The neutral point defect V_Nb in Nb₂IrCo₃ (P6₃/mmc) (calculated in a cell of 36 atoms) was studied in r²SCAN+rVV10 (remark: doubtful: the cells may be in different spin or electronic states, so their differences needn't come from the stated change), where its DOS near EF (about ±0.4 eV) equals 1.110 states/eV per atom and its total magnetic moment per cell equals 27 μ_B.

Within DFT-LDA, Bi substituting for Sn (site 3 of 3) in Ca2AgZn3Sn4 (C222) (1 in 12) is found to have a DOS near EF (about ±0.4 eV) of 0.237 states/eV per atom.

Within WC, a thin film exposing the (100) face of SrPtAuSn₂ (≈9-Å-thick layer, indices in the ordered crystal's lattice basis) is found to have an electron work function of 3.7 eV.

Within r²SCAN+rVV10+SOC, the neutral point defect Al_Cu (next to 5 Al and 3 Ni) in Pt₂NiCu₂Al₇ (Cm) (pure-element reservoirs, 36-atom supercell) (remark: doubtful: it includes the strain energy of another functional's geometry) is found to have an E_form of 0.1 eV.

A (100)-oriented surface of CuZn₂Al (I4/mmm) (film thickness 5.6 Å) was studied in DFT (r2SCAN), where its electron work function equals 4.5 eV.

Within DFT (r2SCAN), the point defect Fe_Co (next to 9 Co and 3 Ir) in IrCo₅ (P6̄2m) (1 of 30 replaced) is found to have a unit-cell edge length a of 4.401 Å, a length of lattice vector c of 4.100 Å, an average bond length at the dopant site (12 nearest neighbors) of 2.544 Å and a relative change in mean atomic volume of 0.397 %.

Na₂AgAsS₄ (I4̄) was studied in SevenNet-l3i5 (machine-learned potential), where its incompressibility equals 23 GPa.

Within DFT (PBEsol), CoPt₇ (Fm3̄m) is found to have an incompressibility of 278 GPa.

A thin film exposing the (101) face of Ta₃WMn₂ (roughly 12 Å in thickness, corresponding to a {310} face of the cubic parent) was studied in DFT (r2SCAN), where its computed energy band gap equals 0.0 eV.

Within r²SCAN+SOC, a (101)-oriented surface of Y₅RhAu₄ (P4/mmm) (film thickness 10.3 Å) (remark: doubtful) is found to have a DOS near EF (about ±0.2 eV) of 0.700 states/eV per atom.

Within optB88-vdW, a neutral Sr interstitial in SrSe2 (C2/c) (24-atom cell, Se-rich) (remark: doubtful: it includes the strain energy of another functional's geometry) is found to have an E_form of 2.9 eV.

Within PBEsol+D3(BJ), a (100) film of K2CdGeSe4 (about 8 Å thick (on the ordered crystal's own axes), with S for the outermost Se) is found to have an electron affinity (EA) of 3.7 eV.